Calculated properties

Formula; Symmetry; Case; Theory; Directionally averaged tensile surface stress [N/m]
A15 Nb3Sb(100) surface; -; terminated by half a plane of Nb over Nb2Sb; r2SCAN; 2.4
Bi2Si2O7(001) surface; C2/m; terminated by half a plane of Bi over 3 O; r2SCAN; 0.4
La3PdAg2In3(10-10) surface; P-62m; terminated by La over Ag; r2SCAN; 0.4
CrAu4(101) surface; I4/m; terminated by Au over Au and Cr; r2SCAN; 1.3
Ca5Ga3(101) surface; I4/mcm; terminated by half a plane of Ca over Ca and Ga; r2SCAN; 0.5
Mg2Ni3Si Laves phase(10-11) surface; -; terminated by half a plane of Ni over Mg; r2SCAN; 1.3
NdNi2As2(001) surface; I4/mmm; terminated by half a plane of Nd over As; r2SCAN; 1.1
Na4AuTl(011) surface; Fmmm; terminated by Na over Na and Na; r2SCAN; 0.6
SrMgSi2(100) surface; Pnma; terminated by Si over Sr; r2SCAN; 0.9
SrCu2Sn2(001) surface; C2/m; terminated by Sn over Cu; r2SCAN; -0.5
antiperovskite Ni3InN(110) surface; -; terminated by half a plane of Ni over NiInN; r2SCAN; 2.0
LaCo2AsN(112) surface; Cmcm; terminated by Co over As; r2SCAN; 0.5